DFT results

According to PBEsol on HSE06 geometries, $\mathrm{N_{Ga}}$ in hexagonal gallium mononitride (charge +3, spin 1/2, about Cs symmetry, nucleus: Ga with 4 N at 1.92 to 1.95 Å, 1.92 Å from the atom with the most spin, mean of 2 alike) (remark: the isotropic part lacks core polarization) has a ⁶⁹Ga isotropic hyperfine coupling of -95.0 MHz and an axial hyperfine coupling constant b of ⁶⁹Ga (with A∥ = a + 2b) of -2.03 MHz.
At the HSE06 level, $\mathrm{Rh_{Ga}}$ in indium gallium zinc oxide (No. 10) (Ga and Zn ordered in rows, charge +1, spin 1/2, about Cs symmetry, nucleus: Ga with 4 O at 1.88 to 1.91 Å, 3.15 Å from the atom with the most spin) (remark: the isotropic part lacks core polarization) shows a ⁶⁹Ga isotropic hyperfine coupling of -6.94 MHz and an axial hyperfine coupling constant b of ⁶⁹Ga (with A∥ = a + 2b) of 0.35 MHz.
At the PBEsol on HSE06 geometries level, $\mathrm{Cr_{Ga}}$ in beta-gallia (No. 12) (charge 0, spin 3/2, on the Ga site with 6 O at a mean 2.00 Å, about Cs symmetry, nucleus: Ga with 4 O at 1.83 to 1.86 Å, 3.3 Å from the atom with the most spin) (remark: the isotropic part lacks core polarization) shows a ⁶⁹Ga isotropic hyperfine coupling of 13.8 MHz and an axial hyperfine coupling constant b of ⁶⁹Ga (with A∥ = a + 2b) of 0.81 MHz.